Computed values

Calculations on RuO4 adsorbed on a full inhibitor layer of ethanethiol (bound by EtSH → C2H5S* + ½ H2; 5.0 per nm²), less one molecule per cell, on bare TiN(100) (1.78 nm² cell) with rev-vdW-DF2//r2SCAN+rVV10 (remark: not checked against measurements) yield a molecular adsorption energy (negative if bound) of -5.64 eV.